hexagonal AuSn(10-11)/cubic TiN(100); r²SCAN+rVV10 (remark: the work of separation and contact potential missed their lab checks); junction contact potential 1.46 eV
C15 ScNi₂(111)/α-Ti₃SiC₂(0001); r²SCAN+rVV10 (remark: the work of separation missed its lab check); junction contact potential 0.07 eV
pyrite-type PdSb₂(111)/β-Ta₂N(0001); r²SCAN+rVV10 (remark: the work of separation and contact potential missed their lab checks); junction contact potential -0.25 eV
Pa-3 PdSb2(111) on Fm-3m Ni(111); r²SCAN+rVV10 (remark: the work of separation and contact potential missed their lab checks); junction contact potential -0.35 eV